Relaxed structures from a DFT study of the aqueous cleavage of the Si-Sb bond of SiH2(OH)-SbH2 (a cluster model of antimony-doped silicon) by water (helped by NH3); 3 further explicit waters

They can include metastable forms and fragments. Learned potentials proposed many of the starting structures.

The reactants' complex (16 H, 1 N, 5 O, 1 Sb and 1 Si atoms, singlet), relaxed in B3LYP-D4 in a continuum of water:
24
pbc="F F F"
O 0.087 -0.805 -0.802
Si 0.846 -1.465 -2.064
Sb 3.089 -0.29 -2.724
O -0.319 -1.934 1.547
N 1.161 1.318 0.414
O -2.322 -0.032 1.868
O -0.616 1.985 2.536
O -2.252 0.412 -0.876
H 0.54 1.63 1.194
H 1.202 -2.9 -1.827
H 0.006 -1.449 -3.303
H 3.603 -0.238 -1.082
H 2.371 1.269 -2.591
H 2.085 1.076 0.786
H -0.626 -2.843 1.419
H -2.437 0.156 0.906
H 1.276 2.08 -0.262
H 0.739 0.463 -0.08
H -1.67 -0.773 1.868
H -0.136 -1.582 0.624
H -1.3 1.29 2.341
H -1.076 2.831 2.428
H -1.375 -0.077 -0.927
H -2.874 -0.121 -1.392

The products' complex (16 H, 1 N, 5 O, 1 Sb and 1 Si atoms, singlet), relaxed in B3LYP-D4 in a continuum of water:
24
pbc="F F F"
O 1.192 -1.537 -0.536
Si 2.344 -1.293 0.552
Sb -0.15 2.7 0.328
O 1.965 -0.153 1.707
N 0.454 0.111 -2.445
O -1.273 -1.611 0.264
O -2.321 0.089 -1.614
O -0.65 -0.337 2.609
H 0.649 -0.261 -3.379
H 2.675 -2.566 1.265
H 3.606 -0.764 -0.045
H -0.895 4.248 0.214
H 0.264 2.979 1.973
H -1.642 1.979 0.785
H 1.055 -0.2 2.09
H 0.833 -0.558 -1.672
H -0.573 0.202 -2.306
H 0.885 1.036 -2.352
H -0.304 -1.656 -0.05
H -1.588 -2.526 0.308
H -2.038 -0.546 -0.909
H -2.468 0.923 -1.141
H -0.989 -0.81 1.808
H -1.03 0.553 2.544

An intermediate (16 H, 1 N, 5 O, 1 Sb and 1 Si atoms, singlet), relaxed in B3LYP-D4 in a continuum of water:
24
pbc="F F F"
O 1.577 1.013 0.356
Si 0.478 2.101 0.943
Sb 2.557 -1.479 2.634
O 0.813 -0.483 -1.827
N -1.557 0.974 -2.177
O -0.293 -2.229 0.057
O -1.069 1.722 0.514
O -2.051 -0.593 1.333
H 1.852 0.267 0.98
H 0.603 2.157 2.417
H 0.754 3.401 0.301
H 1.42 -2.746 2.303
H 3.717 -2.249 1.605
H 0.101 -1.693 -0.67
H 1.224 0.088 -1.133
H -2.393 0.386 -2.261
H -1.518 1.4 -1.225
H -0.696 0.39 -2.279
H 0.416 -2.272 0.729
H -1.464 -1.234 0.85
H -1.582 1.705 -2.896
H 1.529 -0.741 -2.428
H -2.946 -0.759 1.001
H -1.475 0.875 0.872

An intermediate (16 H, 1 N, 5 O, 1 Sb and 1 Si atoms, singlet), relaxed in B3LYP-D4 in a continuum of water:
24
pbc="F F F"
O 1.447 -1.871 -1.103
Si 0.937 -0.126 -1.081
Sb 2.171 0.306 1.21
O -1.821 2.123 -2.708
N -1.596 1.434 1.083
O -1.394 -1.171 2.155
O 0.174 -3.05 0.927
O 0.192 1.58 -0.981
H -2.548 1.573 0.729
H -0.471 -0.609 -1.116
H 1.648 0.205 -2.352
H 2.812 1.827 0.717
H 3.62 -0.501 0.743
H -1.983 1.295 -3.184
H 2.406 -2.004 -1.057
H -1.419 2.115 1.828
H -1.506 0.464 1.471
H -1.064 1.917 -2.098
H -1.028 -1.111 3.05
H -0.822 -1.837 1.692
H -0.363 -3.767 0.559
H 0.668 -2.664 0.147
H -0.899 1.573 0.296
H 0.84 2.299 -0.93
